First-principles data

MgGa<sub>2</sub>SnN<sub>4</sub> in #25 was studied in SCAN (remark: doubtful), where its hole mass (harmonic mean over directions) equals 1.225 m_e.
Within HSE06 hybrid DFT, K<sub>6</sub>O<sub>2</sub>ClBr in #65 is found to have a calculated widest gap near the Fermi level of 2.283 eV and a calculated gap between filled and empty levels of 2.283 eV.